Computed values

* cubic Sr$_{6}$Al$_{7}$O$_{16}$ (211) (space group I$\bar{4}$3d, No. 220), terminated by O over SrO$_{2}$: r2SCAN WF 3.1 eV